Calculated properties

formula, case, functional, remark, C_Q(⁷¹Ga) [MHz]
"InGaZnO4 (amorphous, quench rate = 3 K/ps)", "Ga atom (bonded to 4 O at 1.80 to 1.91 Å), defect-free, melt-quenched sample 1", HSE06 on r²SCAN geometries, such values missed their lab check; a learned potential made the glass, 25.5